DFT results

| formula | space group | method | CBM effective mass [m_e] |
|---|---|---|---|
| hexagonal AsSeCl | P6_3mc | LDA | 0.28 |